{"compound": "a-InZnO (In:Zn = 1:2)", "system": "Zn atom (bonded to 4 O; 2.38 Å from the defect) at interstitial H (charge -1; as a hydroxyl; nearest metals Zn at 2.4 Å, Zn at 2.4 Å, In at 2.6 Å, In at 2.7 Å and Zn at 2.7 Å)", "method": "r2SCAN meta-GGA", "remark": "not checked against measurements; a learned potential made the glass; it may ionize in a larger cell; metals trap two of the electrons, and in HSE06 such forms are almost never as stable as charge +1; includes a lasting rearrangement of the glass; without the cell's charged background, about 0.2 eV higher per unit of positive charge; with the core hole its sign may differ", "Zn 1s BE shift (initial state only) vs. mean Zn BE of the defect-free film [eV]": 0.47, "Zn 1s BE shift (initial state only, same atom, defective minus pristine) [eV]": 0.45}